1. RbGd2H2O2 (P63/mmc), (0001) face, another cut: DFT (r2SCAN) E_surf 0.57 J m⁻²
2. TaNb2AuC2S (R3m): DFT-PBEsol cell volume per atom 13.8 Å³ per atom